Simulation summary

r2SCAN predicts that an O atom (bonded to 2 Ga and 1 Zn; 3.60 Å from the defect) at interstitial H (charge -1; as H on metal; nearest metals In at 1.7 Å, Ga at 2.7 Å, Zn at 3.0 Å, Zn at 3.3 Å and Ga at 3.5 Å) in a-InGaZnO<sub>4</sub> (low density, 5.24 g/cc) (remark: such values missed their lab check; a learned potential made the glass; usually not the lowest form at this charge) has a nuclear quadrupole coupling constant C_Q of ¹⁷O of 6.61 MHz and a η (EFG) of 0.11.